DFT results

According to DD-RSH-CAM, Cd1 Te1 [P4₂/mnm] (+2.25% [001]/[110] shear strain) has a theoretical minimum vertical band gap of 1.678 eV. Measurements on unstrained Cd1 Te1 (cubic, F-43m) find a band gap of 1.45 eV.

At the r2SCAN meta-GGA level, Au2 Mn1 Sc1 [P4/mmm] (lattice fixed to that of ScMnPt₂) shows an average DOS within approximately ±0.2 eV of the Fermi level of 0.609 states/eV per atom, an average vF of 5.661 10⁵ m/s, a spin polarization around the Fermi energy of -20.60 % and a highest spin moment of any atom of 3.847 μB.